| Compound | Space group | Theory | Formation energy referenced to the I41/a phases of HfGeO4 and TiGeO4 [meV atom⁻¹] |
|---|---|---|---|
| tetragonal HfTiGe2O8 | I-4 | MACE-MPA-0 (machine-learned potential) | 15.93 |